Computed values

Crystal & System & Functional & ¹⁷O isotropic hyperfine coupling constant [MHz] & Oxygen-17 anisotropic hyperfine constant b, defined by A∥ = a + 2b [MHz] & Quadrupolar coupling constant χ of oxygen-17 [MHz] & N↑ − N↓ in the atom's Voronoi cell [electrons] \\
\hline
low quartz (silica) & Hf_{Si}-O_{i}, charge -1, spin 1/2, about C1 symmetry, nucleus: O with 1 Si at 1.68 Å and 1 Hf at 2.05 Å, part of the defect, 2.05 Å from the atom with the most spin & DD-PBE0 on HSE06 geometries & -31.5 & -74.4 & -5.11 & 0.426 \\